## TlF (thallium fluoride) (Pbcm, orthorhombic), (201) facet, top layer Tl, then F, Tl and F, from the bulk band edges
HSE06 results
ionization potential (IP): 6.14 eV

## CeNbO₄ (cerium niobate) (C2/c, monoclinic), (010) facet, top layer 2 O, then Ce, from the bulk band edges
r2SCAN+U results
ionization potential (IP): 4.47 eV